Calculated properties

Cu₄Mg₂SiGeSe₇S (space group Pm, monoclinic) was studied in HSE06, where its ΔH_mix relative to Cu₄Mg₂SiGeS₈ (Amm2) and Cu₄Mg₂SiGeSe₈ (Amm2) equals 0.838 meV/atom. Within r2SCAN+D3(BJ)-ATM, neutral Sc on the Zr site in Sc-Zr-Ag compound Sc₂Zr₂Ag (space group I4/mmm, tetragonal) (25-atom supercell, referenced to the pure elements) is found to have a ΔEf of 0.07 eV. The (100) face of Li-Sr-Bi compound LiSrBi (space group P4/nmm, tetragonal) (slab thickness = 7.2 Å) was studied in PBEsol+D3(BJ), where its E_vac − E_CBM equals 2.55 eV. Within r2SCAN, Zr6GaBi2 (space group P-62m) is found to have an elastic constant C33 of 142.9 GPa, an elastic constant C44 of 63.64 GPa, a Poisson's ratio νH in the Hill approximation of 0.281, a longitudinal sound speed in the polycrystalline material of 4.654 km s⁻¹, a transverse wave speed cT in a polycrystalline solid of 2.567 km s⁻¹ and a θD from elastic constants of 300.1 K. Within PBEsol, the (001) face of ScTiSi (scandium titanium silicide) (space group P4/nmm, tetragonal) (slab thickness = 7.2 Å) is found to have an electron work function of 3.16 eV. Within HSE06, a neutral Cr-site vacancy (next to 8 Cr) in V-Cr compound VCr₃ (space group P4/mmm, tetragonal) (32-atom supercell, Cr-rich conditions) (remark: doubtful: it includes the strain energy of another functional's geometry) is found to have a ΔEf of 3.46 eV. The (100) face of CaFeNiSi₂ (calcium iron nickel silicide) (space group I4̄m2, tetragonal) (slab thickness = 5.8 Å) was studied in r2SCAN, where its mean NN distance equals 2.406 Å, its height difference between the highest and lowest nuclei in the film equals 4.117 Å and its minimum atomic pair distance r_min equals 2.217 Å. A neutral Ta-site vacancy (6-fold site) in Sr₂Ta₅O₉ (strontium tantalum oxide) (space group P4/mmm, tetragonal) (32 atoms per supercell) was studied in r2SCAN, where its DOS within ~0.4 eV of EF equals 0.124 states/eV per atom. The (100) face of GaAl₄N₅ (gallium aluminum nitride) (space group I4̄, tetragonal) (slab thickness = 3.5 Å) was studied in PBEsol, where its E_vac − E_VBM equals 5.54 eV. Within r2SCAN, the Pt-Pd-Ag compound PtPd₆Ag₂ (space group C2/m, monoclinic) is found to have a V/N of 15.5 Å3/atom. Within N12, an As-for-S substitution in Y₂S₂Se (space group Immm, orthorhombic) (1-in-14 replacement) is found to have a net spin magnetic moment per cell of 0.999 Bohr magnetons and a largest atomic spin magnetic moment of 0.274 Bohr magnetons. Within PBEsol, Ga₂GeTe (space group I4̄2d, tetragonal) is found to have a formation enthalpy of -0.16 eV/atom.